Computed values

Crystal  Space group  Functional  Remark  Energy of mixing from Sn2GeSiO8 and Hf2GeSiO8 in the C2 structure [meV/atom]
monoclinic SnHfGeSiO8  C2, no. 5  PBEsol  doubtful: the cell and its end members may not have kept one structure  15.33